Computed values

Na₂ThSnS₄ (space group #10) by r2SCAN -> net magnetic moment 0.00 μB per atom
(H3O)SiH3F2 (space group P1) by r²SCAN+D3 -> net magnetic moment 0.00 μB per atom
HgFe₂TaO₆ (space group #2) by r²SCAN+U -> net magnetic moment 0.00 μB per atom
KCuFeF₆ (space group #9) by HSE06 -> net magnetic moment 0.00 μB per atom
sanguite (KCuCl3) (space group P21/c) by r²SCAN+rVV10 -> net magnetic moment 0.00 μB per atom
BaRh₂SbAs (space group #107) by r2SCAN -> net magnetic moment 0.00 μB per atom
La₃SmAl₂ (space group #26) by r2SCAN (remark: 4f moments left out) -> net magnetic moment 0.00 μB per atom
YThMn₄ (space group #216) by r2SCAN -> net magnetic moment 0.00 μB per atom
Ti₃Fe₂CoAs₃ (space group #38) by r2SCAN -> net magnetic moment 0.00 μB per atom
rubidium lead trifluoride (space group #59) by r2SCAN -> net magnetic moment 0.00 μB per atom
Ti₄Ta₃V (space group #229) by r2SCAN -> net magnetic moment 0.00 μB per atom
Li3Mg3GaGe2 (space group P-62m) by PBE -> net magnetic moment 0.00 μB per atom
silver plumbite (space group #15) by r²SCAN+rVV10 -> net magnetic moment 0.00 μB per atom
PrZn2 (space group P6/mmm) by PBE (remark: 4f moments left out) -> net magnetic moment 0.00 μB per atom
KZn₄As₃ (space group #123) by r²SCAN+rVV10 -> net magnetic moment 0.00 μB per atom
potassium aluminium sulfate (space group #147) by PBE -> net magnetic moment 0.00 μB per atom
W₃Tc (space group #225) by r2SCAN -> net magnetic moment 0.00 μB per atom
CsBaLuI6 (space group P312) by PBE -> net magnetic moment 0.00 μB per atom
Mn4OS3 (space group R3m) by PBE -> net magnetic moment 1.25 μB per atom
moschelite (mercury(I) iodide) by vdW-DF3-opt2 -> net magnetic moment 0.00 μB per atom
silver(II) chloride (space group #14) by r²SCAN+rVV10 -> net magnetic moment 0.00 μB per atom
Ca2FeCrO6 (space group P21/c) by r2SCAN -> net magnetic moment 0.00 μB per atom
Hf₄Re₅Be₃ (space group #194) by r2SCAN -> net magnetic moment 0.00 μB per atom
CoScTe (space group #186) by r2SCAN -> net magnetic moment 0.00 μB per atom
Sn₃Br₂Cl₄ (space group #38) by optB86b-vdW -> net magnetic moment 0.00 μB per atom
Ta₈V₂O₇ (space group #139) by PBE -> net magnetic moment 0.00 μB per atom
Os₂Al₃ (space group #139) by r2SCAN -> net magnetic moment 0.00 μB per atom
Tc2OsRh2 (space group R3m) by r2SCAN -> net magnetic moment 0.00 μB per atom
NaY₂FeO₆ (space group #14) by PBE -> net magnetic moment 0.00 μB per atom
HfBe₂ (space group #141) by r2SCAN -> net magnetic moment 0.00 μB per atom
Fr₂AgTaS₄ (space group #70) by r²SCAN+rVV10 -> net magnetic moment 0.00 μB per atom
antiperovskite Sc₃InC by PBEsol -> net magnetic moment 0.00 μB per atom